1. CoPt$_2$Ni (Cmmm, #65): LDA (remark: not the ground state) electronic DOS in a window of about ±0.4 eV centered on the Fermi energy 1.631 states/eV per atom, highest spin moment of any atom 1.682 Bohr magnetons
2. LiMgH$_2$ (P4/mmm, #123), under 10 GPa: r2SCAN+D3(BJ) bulk modulus B$_0$ 69 GPa
3. GaPO4 (I-4): GGA-PBE electron effective mass 0.58 m_e
4. Al$_5$GaP$_6$ (P31m, #157), +1.6% (0001) biaxial strain: GGA-PBEsol volume per atom 21.0 Å^3/atom